Simulation summary

## amorphous In-Ga oxide (In:Ga = 1:1), O atom (bonded to 3 In; to 3 In and 1 Ga without the defect; 2.26 Å from the defect) at an O vacancy holding one H (charge -1; as H on metal; the missing O was bonded to 3 In and 1 Ga; nearest metals Ga at 1.7 Å, In at 1.8 Å, In at 2.5 Å, Ga at 3.6 Å and Ga at 3.7 Å)
HSE06 on r2SCAN geometries results
remark: such values missed their lab check; a learned potential made the glass; metals trap two of the electrons, and in HSE06 such forms are almost never as stable as charge +1
¹⁷O quadrupole coupling constant (C_Q): 4.21 MHz

## Ti3AlC2 (space group P63/mmc)
PBEsol + Boltzmann transport results
remark: the same calculation in r2SCAN missed its lab check
phonon-limited electron mean free path at 295 K along the a axis, calculated as ρλ divided by the phonon-limited resistivity: 12.4 nm
λc at 295 K, electron mean free path from (ρλ)_c/ρph,c: 10.1 nm
current-weighted average electronic mean free path in the a direction at 295 K: 13.3 nm
c-axis electron mean free path at 295 K (current-weighted average): 10.8 nm

## the gas-phase dissociative electron attachment e⁻ + SiF(NMe2)3 → SiF(NMe2)2 + NMe2⁻
PBE0-D3(BJ)//ωB97X-D3(BJ) results
remark: not checked against measurements
minimum energy thermochemically required for the reaction at 0 K: 3.72 eV

## Be17 Ta2 (space group R3̄m, No. 166)
r²SCAN results
lattice parameter a (hexagonal setting): 7.348 angstrom
c-axis length of the hexagonal unit cell: 10.684 angstrom

## C11b MoSi2(110) / 4 atomic planes of rock-salt TiN(001) / C11b MoSi2(110) junction, stacking sequence from the bottom, 6:12:6 surface-cell match, coherency strain at most 2.5%, relative azimuthal rotation of close-packed rows between neighbours 3° then 3°
PBEsol + Landauer transport results
remark: the same calculation in r2SCAN missed its lab check on sharp joins of pure metals; an idealized interface; sensitive to the cell, as the crystal has few channels
Sharvin-corrected specific resistance: 11.6 fΩ m²
mean probability of electron backscattering at the interface: 57.9 %
ballistic Landauer conductance per unit area: 0.04973 ×10¹⁵ S/m²

## thermal ALD of RuAl on Al-terminated RuAl(100) from Ru(EtCp)2, then Al(CH3)3, then H2, doses: 10 Pa for 2 s then 100 Pa for 10 s then 100 Pa for 10 s, with 5 s purges
a mean-field microkinetic model on r2SCAN+rVV10//rev-vdW-DF2 (worse than guessing on published processes) results
remark: this model missed its lab check; depends on steps whose barriers are unknown; the model has no sink for the precursor's carbon, so any that stays limits growth; no growth of RuAl, with solid C favoured; that may be false, as this functional puts deposition too far uphill; the co-reactant alone keeps depositing its own metal
net growth per cycle (GPC) of Al at 300 °C: 0.78 atoms/nm²
net growth per cycle (GPC) of Ru at 300 °C: 0.00 atoms/nm²

## Au2 Be1 (space group I4/mmm, No. 139)
r2SCAN with spin–orbit coupling results
remark: not checked against measurements
ρλ along the a axis at constant λ: 9.03 ×10⁻¹⁶ Ω m²
ρλ along the c axis at constant λ: 9.29 ×10⁻¹⁶ Ω m²
product of bulk resistivity and electron mean free path, averaged over current directions, with constant mean free path: 9.12 ×10⁻¹⁶ Ω m²

## amorphous SiO₂ surface bearing 4.1 OH groups per nm², reaction CH3O3S* + H* → MeSO3H at a full inhibitor layer of methanesulfonic acid (bound by MeSO3H + OH* → CH3SO3* + H2O; 3.4 per nm²), 1.45 nm² surface unit cell
transition-state theory on rev-vdW-DF2//r2SCAN+rVV10 results
remark: r2SCAN+rVV10 missed its lab check on layers' densities and losses; one patch of a glass that a learned potential made; the adsorbed product is no minimum; the loss may only thin the layer; the products lie above the transition state; the slab has a lower form
log10 of the net rate per site in s⁻¹ at 150 °C, for this reaction in the absence of competing ones: -2.6
log10 of the net rate per site in s⁻¹ at 250 °C, for this reaction in the absence of competing ones: 1.4
log10 of the net rate per site in s⁻¹ at 350 °C, for this reaction in the absence of competing ones: 4.0
log10 of the net rate per site in s⁻¹ at 450 °C, for this reaction in the absence of competing ones: 5.7

## aqueous SiF-Si across the dimer of a nine-atom cage cut from Si(100) and capped with H, reactant, before attack at the bond written as a dash
B3LYP-D4/C-PCM results
interatomic distance r(Si-Si) for the bond to the departing group: 2.380 angstrom

## β-Ga2O3 (space group C2/m), interstitial H next to interstitial O, charge +1, at a 3-fold site of O, C1 symmetry, atom: the defect's O, with 1 O, 1 H and 1 Ga as neighbours
r²SCAN results
on-site force constant along the stiffest axis (all other atoms fixed): 38.0 eV/Å²
on-site force constant along the intermediate principal axis (all other atoms fixed): 16.3 eV/Å²
self-force constant along the softest principal axis with the rest of the lattice frozen: 2.72 eV/Å²

## outward diffusion of H at the stepped Mo(321) surface, the most weakly bound atom of an adsorbed layer of 14.4 H atoms/nm² (8 per cell), with the others left on the surface, from its most stable site 2.15 to 4.3 Å deep to that up to 2.15 Å deep, no tunneling
BEEF-vdW + harmonic transition-state theory on rescaled rev-vdW-DF2 geometries and vibrations results
remark: not checked against measurements
log10 k (k in s⁻¹) at 200 °C: 10.5
log10 k (k in s⁻¹) at 300 °C: 11.0
log10 k (k in s⁻¹) at 400 °C: 11.4

## near-interfacial (V_O + F) defect in the a-Al₂O₃/bixbyite In₂O₃(001) heterostructure, located in bixbyite-type In₂O₃ at a distance of 7.3 Å from interface 1
r²SCAN results
remark: one site in one model; not checked against measurements
passivation reaction energy Er w.r.t. molecular F₂, with the Fermi level midway between the VBM and CBM of In₂O₃ in the bixbyite structure (negative values exothermic): -4.13 eV
passivation reaction energy (negative if exothermic) from HF, releasing 1/2 H2 (Fermi level at mid-gap of bixbyite In2O3): -1.32 eV

## low-density amorphous structure of InGaZnO₄ at 4.75 grams per cubic centimetre, O atom (bonded to 3 In and 1 Ga; 2.89 Å from the defect) at interstitial H (charge +1; as a hydroxyl; nearest metals Zn at 2.5 Å, In at 2.6 Å, Ga at 2.6 Å, Zn at 2.6 Å and Zn at 2.8 Å)
LAK on r2SCAN geometries results
remark: such values missed their lab check; a learned potential made the glass; includes a lasting rearrangement of the glass
¹⁷O quadrupole coupling constant (C_Q): 1.05 MHz

## oxygen vacancy (V_O) close to the interface between amorphous Al₂O₃ and amorphous InGa₃Zn₂O₈, a-InGa₃Zn₂O₈ side, 2.8 Å from interface 2, local coordination 3 Ga + 1 Zn
HISS results
remark: one site in one model; shallow levels aren't counted; a lower structure may be missing
stable charge state across the a-InGa₃Zn₂O₈ band gap: 2 e

## gaseous F2, name: fluorine
ωB97M-V//ωB97X-D3(BJ) results
vertical IE: 15.73 eV
adiabatic ionization potential: 15.50 eV

## GaN with SiO₂ films on its polar faces, interstitial H (charge -1; 3.7 Å into the amorphous SiO2 from the interface at the N face (000-1) of GaN; nearest its centre are H at 0.0 Å, Ga at 1.5 Å and O at 2.8 Å) in a stack
PBEsol on HSE06 geometries results
remark: atoms' shifts narrowly missed their lab check; one small model of the interface
initial-state Ga 2p binding energy shift due to the defect, for a single atom 1.5 Å from the defect centre: -1.19 eV
initial-state O 1s binding energy shift due to the defect, for a single atom 2.8 Å from the defect centre: -0.99 eV
initial-state O 1s BE shift due to the defect for the atom with the 3rd highest of 3 distinct values 2.9 Å from its center: -0.85 eV
defect-induced chemical shift of the oxygen 1s binding energy (initial state, one atom, 2nd highest value among 3 environments at 2.9 Å from the defect centre): -0.78 eV
initial-state O 1s BE shift due to the defect for the atom with the highest of 3 distinct values 2.9 Å from its center: -0.17 eV
initial-state O 1s BE shift due to the defect for the atom with the lower of 2 distinct values 3.1 Å from its center: -0.66 eV

## thermal ALD of NiSi₂ on Si-terminated NiSi₂(111) using NiCl₂(TMEDA) followed by SiH₃Cl, doses: 10 Pa for 2 s then 100 Pa for 10 s, with 5 s purges, tmeda: tetramethylethylenediamine
a mean-field microkinetic model on optB88-vdW//rev-vdW-DF2 (worse than guessing on published processes) results
remark: this model missed its lab check; growth from the precursor alone may be false; the model has no sink for the precursor's carbon, so any that stays limits growth; no sign that the precursor is stable; some by-products' volatility is assumed; saturation is unsure, as dense layers rebuild the surface; a dose's limit may be the assumed depth at some temperatures
maximum deposition temperature within the ALD window, scanned from 50 to 400 °C: 400 °C

## the reaction Mo(PF3)6* → Mo(PF3)5* + PF3* on Si-terminated Mo3Si(110)
rev-vdW-DF2 results
remark: this method puts whole depositions too far uphill; a ligand is bound by another atom than usual
reaction energy at infinite separation of the adsorbed species: -1.04 eV

## Si2 Ti1 (space group Cmcm, No. 63), off-stoichiometric, +0.2 at.% Ti
RPBE + dilute-defect thermodynamics results
remark: the same calculation in r2SCAN missed its lab check on diffusion in compounds
c-axis effective activation energy for diffusion mediated by Si vacancies at 300 °C, E_f + Em: 0.30 eV
apparent activation energy for diffusion parallel to c by the Si interstitial mechanism at 300 °C, formation and migration energies combined: 5.75 eV

## aniline adsorbed on hydroxylated monoclinic HfO2(-111), with 2.3 terminal OH and 2.3 bridging OH per nm², not dissociated, surface concentration 0.76E14 cm-2
RPA+rSE@PBEsol//r2SCAN+rVV10 results
remark: not checked against measurements
adsorption energy, defined as E(adsorbate/surface) − E(surface) − E(free adsorbate): -1.76 eV

## Al₀.₂₅Ga₀.₇₅N with Si₃N₄ films on its polar faces, model's 7 N atoms bonded to two Si and one Ga in the amorphous Si3N4 in a stack
PBEsol on HSE06 geometries results
remark: atoms' shifts narrowly missed their lab check; one small model of the interface; includes this model's interface dipole
⟨ΔEB⟩ of N 1s (initial state, zero at the mean line inside the Al₀.₂₅Ga₀.₇₅N): -0.82 eV
minimum nitrogen 1s binding energy shift excluding final-state effects, measured from the average line inside the Al₀.₂₅Ga₀.₇₅N: -1.02 eV
highest initial-state contribution to the N 1s XPS shift from the mean line inside the Al₀.₂₅Ga₀.₇₅N: -0.40 eV

## gaseous AlH2(CF3), name: dihydrido(trifluoromethyl)aluminium
ωB97M-V without VV10//ωB97X-D3(BJ) results
remark: not checked against measurements
static isotropic electronic polarizability α_iso: 6.54 Å³

## initially bare Cu(100), then modified (added Cl: 3.9 per nm²), recoil ejection of Cl from the surface, kick along the outward normal to the Cl atom, which has 4 Cl-Cu bonds to the surface and is outermost, 1.01 nm² cell at 0 K
r²SCAN results
mean length of its Cl-Cu bonds to the surface (before the kick): 2.46 Å
Bader partial charge on the recoil chlorine atom before it is kicked: -0.56 e
avg. Bader charge (bonded Cu neighbors, pre-kick): 0.12 e

## reaction Rh(CH3CH(CH2)CH3)F3* → Rh(CH3CH(CH2)CH3)F2* + F* on Al/Rh-terminated RhAl(110)
rev-vdW-DF2 results
TS Rh···F distance (bond cleavage): 3.47 angstrom
modulus of the imaginary harmonic frequency of the transition structure on a rigid slab: 82 cm^-1
Bader charge on the adsorbate in the transition state (net): -2.07 e
zero-point energy contribution to the forward activation barrier: -0.02 eV

## the reaction CH3C(CH2)N* → CH3CN* + CH2* on Si-terminated CoSi2(111)
rev-vdW-DF2 results
remark: this method missed its lab check
ETS − EIS, with the adsorbed reactant as initial state: 1.59 eV

## beta-Si₃N₄, Si vacancy, total spin moment of 1 μB in the -1 charge state and 0 μB in the -2 charge state
HSE results
remark: the carrier changes its orbital on the way; such barriers missed their lab check, and real ones can be far lower
classical electron capture barrier at charge -1 from the configuration coordinate diagram: 2.28 eV
nonradiative hole capture barrier in the Marcus approximation, charge state -2 before capture: 0.18 eV

## S-site N in free-standing 1T-ZrS₂ single layer
r2SCAN+rVV10 with spin–orbit coupling results
remark: such values missed their lab check
(2+/+) double donor level above the valence band: -0.35 eV
(2+/+) double donor level below the conduction band: 1.84 eV
ε(+2/+1) vs. vacuum: -7.10 eV
(+/−) transition level above the valence band: -0.07 eV
(+/−) transition level below the conduction band: 1.56 eV
ε(+1/-1) vs. vacuum: -6.82 eV

## organosilicate glass (SiCOH) with one methyl group to three Si (modelled as Si30C10O55H30), reaction Si-CH3 + NH3 → Si-NH2 + CH4 of one molecule with one Si-CH3 bond, at one 1.83 Å bond picked as typical, with the attacked Si bonded to 3 O and 1 C, and the leaving C to 3 H and 1 Si at angles of 108°, 112° and 113° to the bond
PBE0-D3(BJ) on r2SCAN+rVV10 geometries results
remark: the same calculation in r2SCAN+rVV10 missed its lab check on reaction energies; the glass is a bond-switching model
ΔE_rxn (vs. free molecule + empty glass, by-product removed to the gas phase, negative = favourable): -0.60 eV

## Cu/Ag(100), single adatom at a close-packed step
r2SCAN+rVV10 results
remark: this method missed its lab check on metal adatoms
step-foot adsorption energy, E_ads = E(slab+atom) − E(slab) − E(atom): -3.367 eV

## C–O bond cleavage in chemisorbed CO, leaving C and O adatoms on Ir(111)
RPBE//rev-vdW-DF2 results
remark: not checked against measurements
reaction energy at infinite separation of the adsorbed species: 1.66 eV

## bare NiAl(110), Si atom (bonded to 2 H, and to 2 Ni of the surface) of intact adsorbed SiH2I2, coverage 1.08 per nm²
PBEsol ΔSCF on r2SCAN+rVV10 geometries results
remark: its lab check passed, but had no case like this; partly dissociated, with a bond stretched by over 18%
EB(Si 2p3/2) (EF = 0, calibrated to one experimental line): 100.23 eV

## an isolated pair of neutral N and Os atoms, lowest electronic state found, head-on collision, by centre-of-mass energy
scalar-relativistic LDA results
remark: not checked against measurements; lacks spin-orbit coupling, which matters here
minimum interatomic separation R_min in a collision at 1 eV: 1.244 angstrom
minimum interatomic separation R_min in a collision at 3 eV: 1.217 angstrom
minimum interatomic separation R_min in a collision at 10 eV: 1.145 angstrom
minimum interatomic separation R_min in a collision at 30 eV: 1.024 angstrom
minimum interatomic separation R_min in a collision at 100 eV: 0.843 angstrom